{"compound": "NaCl-type MgSe", "method": "DFT-PBE", "volume [Å³ per atom]": 21}